Simulation summary

Compound  Symmetry  System  Method  Remark  Principal ¹⁷⁷Hf hyperfine value (smallest in size) [MHz]  Principal ¹⁷⁷Hf hyperfine value (middle in size) [MHz]  Principal ¹⁷⁷Hf hyperfine value (largest in size) [MHz]
monoclinic HfO2  #14  In_Hf–N_O, charge +3, spin 1/2, on the O site with 3 Hf at a mean 2.08 Å, about C1 symmetry, nucleus: Hf with 7 O at 2.03 to 2.31 Å, 3.1 Å from the atom with the most spin  HSE06  the isotropic part lacks core polarization  19.4  19.7  25.4